r2SCAN meta-GGA run on Ag (No. 12) finished: density of states within about 0.4 eV of the Fermi energy = 0.264 states/eV per atom